compound; symmetry; system; experiment; functional; calculated band gap [eV]
PbGeTi2O6; I4mm; -3% biaxial strain parallel to (001); -; MS2; 2.0
TiSnPb2S6; Fm-3m; -; -; HSE03; 0.0
Y2OTe2; P-6m2; ε_[0001] = -1%, uniaxial; -; mBJ; 1.3
CoZnTe2; P-4m2; -1.5% biaxial strain in the (001) plane; -; PBEsol+U; 1.1
ZrPbO3; Pm-3m; lattice fixed to that of PbTiO3; -; HSE06; 3.4
SnGe2N4; R3m; -; -; PBEsol; 1.0
NbTaLi2O6; Fm-3m; -; -; mBJ; 3.0
tetragonal ZrOS; P4/nmm; -; -; HSE06; 1.5
BeCd4Zn3Te8; Pm; -1% biaxial strain in the (100) plane; -; PBE0@PBE; 2.7
CuAu-ordered GaInP2; -; -; Ga0.5In0.5P (alloy, F-43m): band gap = 1.98 eV; HSE06; 2.0
LaLuS3; P3m1; -; -; PBEsol; 1.9
Ga2MgAs2; R-3m; -; -; LDA; 0.0
Ti2Nb2CN3; Cmmm; ε_[001] = -0.75%, uniaxial; -; PBEsol; 0.0
GaSc2YN4; R3m; -; -; HSE06+D3(BJ); 1.6
Zn3HgTe4; P3m1; -; -; PBE; 0.3
VTa; Cmmm; -; -; PBEsol; 0.0